Calculated properties

Formula & System & Theory & Remark & Segregation energy from a substitutional site in bulk Mo (negative if bound) (most stable site) [eV] \\
\hline
Pd impurity at the Sigma 3 (112) symmetric tilt boundary about [1-10] in bcc Mo & areal solute density 1/0.73 nm⁻² & RPBE & the same calculation in r2SCAN missed its lab check & -0.48 \\
Ti at the Mo/TiN coincidence phase boundary, (110) plane of Mo against the N-terminated (111) plane of TiN & one solute per 0.98 nm² of interface, lattice-matched at 14:13 surface cells with a 0.8° twist, mismatch strain of 0.2% and -2.7% taken up by TiN & r²SCAN & not checked against measurements; an idealized interface, with no sites tried inside the TiN & -1.33 \\